DFT results

When Sc-terminated ScSi(010) with one Si atom 5.4 Å below the surface replaced by Br (axes c < a < b) is calculated with rev-vdW-DF2, the height of the bromine atom over the uppermost atoms of the pristine surface is -4.72 angstrom, the distance of Br from the ideal lattice position is 0.66 angstrom, the shortest Br–Sc distance is 2.50 angstrom, the shortest Br–Si distance is 3.00 angstrom, the Bader net atomic charge Q(Br) is -0.95 e and the max. host atom displacement is 0.40 angstrom.
When Br in place of one Al atom in the top plane of the Al-terminated Al3Ta(110) surface (Br relaxes off the site) is calculated with rev-vdW-DF2, the height of the bromine atom over the uppermost atoms of the pristine surface is 1.36 angstrom, the distance of Br from the ideal lattice position is 2.00 angstrom, the shortest Br–Al distance is 2.39 angstrom, the shortest Br–Ta distance is 2.90 angstrom, the Bader net atomic charge Q(Br) is -0.73 e and the max. host atom displacement is 0.23 angstrom.
We ran rev-vdW-DF2 on substitutional Br at a top-layer Si site of the Si-terminated NbSi2(10-12) surface (off-site relaxation of Br) and found that its height of the bromine atom over the uppermost atoms of the pristine surface is 1.09 angstrom, its distance of Br from the ideal lattice position is 1.78 angstrom, its shortest Br–Nb distance is 2.65 angstrom, its Bader net atomic charge Q(Br) is -0.56 e and its max. host atom displacement is 0.29 angstrom.
We ran rev-vdW-DF2 on Al(111) with one Al atom 4.7 Å below the surface replaced by Br and found that its height of the bromine atom over the uppermost atoms of the pristine surface is -4.51 angstrom, its distance of Br from the ideal lattice position is 0.19 angstrom, its shortest Br–Al distance is 2.93 angstrom, its Bader net atomic charge Q(Br) is -0.94 e and its max. host atom displacement is 0.26 angstrom.